Simulation summary

According to HISS, a molecule of O2 occupying an interstice in an amorphous oxide of In and Zn in the atomic ratio 5:1 (at a site beside a void where it rests at charge 0 as a triplet O2 molecule, with O bonded to In at 2.37 Å, In at 2.44 Å, and O bonded to no metal, Fermi level at the conduction band minimum, against O2 gas) (remark: a learned potential made the glass; not checked against measurements, and a related check on crystals missed; without dispersion; one site in one model; includes a lasting rearrangement of the glass) has a formation energy of the defect in the -1 charge state of 0.27 eV. At the HSE06 level, interstitial Cl in amorphous In-Ga oxide (In:Ga = 1:5) (at a site where it rests at charge -1 as a chloride ion, with Cl bonded to Ga at 2.38 Å, Ga at 2.56 Å, Fermi level at the conduction band minimum, against ½Cl2) (remark: a learned potential made the glass; not checked against measurements; one site in one model; includes a lasting rearrangement of the glass) shows a formation energy of the defect in the -1 charge state of -0.75 eV. According to RPBE//rev-vdW-DF2, Ir(111) with adsorbed CH3CHOH (remark: the same calculation in rev-vdW-DF2 missed its lab check) has a formation energy w.r.t. CH4(g) + H2O(g) + H2(g) of 2.34 eV. According to HISS, one extra H2O molecule (intact or dissociated into two OH groups) in amorphous In-Ga-Zn-O (In:Ga:Zn = 1:1:2) (mean over sites beside voids, Fermi level at the conduction band minimum, against water vapour) (remark: a learned potential made the glass; not checked against measurements, and a related check on crystals missed; without dispersion) has a formation energy (charge 0, as two hydroxyls) of -1.20 eV and a formation energy (charge 0, as a whole molecule) of -0.57 eV. At the HSE06 level, N_O in a-InGaZnO4 (cooling rate 270 K/ps) (O site coordinated by one Ga (1.84 Å), two Zn (2.05, 2.18 Å) and one In (2.14 Å) in the pristine host, Fermi level at CBM, relative to ½N2 and ½O2) (remark: a learned potential made the glass; not checked against measurements, and a related check on crystals missed; a single hole may be bound too weakly; one site in one model) shows a formation energy of the defect in the 0 charge state of 4.93 eV. At the HSE06 level, Cl interstitial in an amorphous Ga-Zn mixed oxide (Ga:Zn = 1:2 by moles of metal) (site optimized at q = -1 to chloride, Cl bound to Zn neighbors at 2.41 Å, 2.42 Å and 2.47 Å, ε_F at the CBM, Cl chemical potential from ½Cl2) (remark: a learned potential made the glass; not checked against measurements; one site in one model) shows a formation energy of the defect in the -1 charge state of -1.77 eV. At the HSE06 (relaxed in HSE06) level, chlorine incorporated in place of oxygen in an amorphous oxide of In, Ga and Zn in the atomic ratio 3:2:1 (O site, pre-defect bonds 1.86/1.95 Å to Ga and 2.15 Å to In, E_F = E_C, vs. ½Cl2 and ½O2) (remark: a learned potential made the glass; not checked against measurements; one site in one model; includes a lasting rearrangement of the glass) shows a formation energy of the defect in the +1 charge state of 1.14 eV and a formation energy of the defect in the -1 charge state of 3.45 eV. At the HISS level, an O vacancy near the interface of amorphous Al2O3 on amorphous In3GaZn2O8 (6.8 Å into the amorphous In3GaZn2O8 from interface 1, at a site bonded to 1 Ga + 1 In + 2 Zn, Fermi level at the VBM of amorphous In3GaZn2O8, against O2 molecules) (remark: one site in one model; includes a wider rearrangement of the stack; not converged with the cell's size; an unsure charge correction; a lower structure may be missing; not checked against measurements) shows a formation energy, charge state +2 of -2.26 eV.